DFT results

| crystal | space group | system | functional | remark | result |
|---|---|---|---|---|---|
| orthorhombic Ca2SnO4 | No. 55 | - | PBE0 | without LO-TO splitting | highest zone-center phonon frequency 635 cm-1 |
| tetragonal CaCuSF | No. 129 | - | HSE06 hybrid DFT | - | calculated band gap 2.81 eV |
| Fe2MnSi | F-43m | (110) surface | r2SCAN meta-GGA | - | surface energy 1.83 J/m2 |
| PdTl2 | I4/mcm | - | r2SCAN meta-GGA | - | net magnetic moment 0.00 μB/atom |
| orthorhombic HgZn2Te3 | No. 44 | - | HSE06 hybrid DFT | - | calculated least direct gap 1.28 eV; density 6.39 g/cm³; energy above competing phases 6 meV/atom |
| cubic Sc6Al2O | No. 225 | - | r2SCAN meta-GGA | - | density 3.28 g/cm³; energy above competing phases 40 meV/atom; cohesive energy 4.76 eV/atom; states at Fermi level 0.82 per eV per atom |
| (001) tetragonal Nb5SiB2 surface | No. 140 | - | r2SCAN meta-GGA | - | surface energy 2.67 J/m2 |
| tetragonal Ca3Ga2Ge2SiO12 | No. 142 | - | Boltzmann equation in r2SCAN | - | share of the lattice thermal conductivity that is tunnelling between modes at 300 K by the Boltzmann equation in r2SCAN 11.36 %; mean width of the phonons, as a share of their frequency, at 300 K by the Boltzmann equation in r2SCAN 1.29 % |